crystal & case & method & remark & core-level Hf 4f7/2 binding-energy shift (relative to the substrate's own line) [eV] & initial-state part of the Hf 4f7/2 shift (relative to the substrate's own line) [eV] & final-state (screening) part of the Hf 4f7/2 shift (relative to the substrate's own line) [eV] \\
\hline
monoclinic HfO2(001) after fluorination, with 7.6 F atoms/nm² in bridge sites & surface Hf atom (bonded to 4 O and 2 F, and to N of the adsorbate; 0.9 Å below the adsorbate-free surface's top heavy atom) beside reacted trisilylamine (split into H6NSi2 (on Hf) and SiH3 (on O)), coverage 0.95 per nm² & r²SCAN ΔSCF on r²SCAN+rVV10 geometries & its lab check passed, but had no case like this; one of several forms of this termination; the surface is metastable, as it has a lower form; other products may be lower; less sure for a transition metal in a compound & 0.27 & 0.17 & 0.10 \\